DFT results

| crystal | symmetry | case | expt. | functional | remark | computed widest gap near the Fermi level [eV] | computed gap between filled and empty levels [eV] |
|---|---|---|---|---|---|---|---|
| AlAgMg₂S₄ | I-42m, no. 121 | - | - | DD-RSH-CAM | - | 4.366 | 4.366 |
| rutile-type CaCl₂ | - | - | CaCl2 (Pnnm): band gap 10.5 eV (single crystal, XPS and quantum yield) | HSE06 hybrid DFT | - | 6.852 | 6.852 |
| Al5Sb3Se3 | Pmm2 | - | - | HSE06 hybrid DFT | - | 1.452 | 1.452 |
| K2PbHfSe4 | P2/m | Ta substituting for Hf, 1 in 4 | - | DD-RSH-CAM | doubtful: the step to a band edge, which was taken from another method's bands, may not hold here | 1.729 | 1.729 |
| LiNaRb₂Te₂ | P-4m2, no. 115 | - | - | HSE06 hybrid DFT | - | 2.916 | 2.916 |
| monoclinic In₂Ge₂O₇ | - | As replacing In, 1 out of 6 | undoped In2Ge2O7 (C2/m): band gap 4.43 eV | GAM | - | 2.173 | 2.173 |
| IrTe₆I₃ | R-3c, no. 167 | Br replacing I, 1 out of 12 | - | MS2 | - | 1.074 | 1.074 |
| perovskite ZnGeO₃ | Pnma, no. 62 | As replacing Zn, 1 out of 8 | - | HSE06 hybrid DFT | - | 2.472 | 0.000 |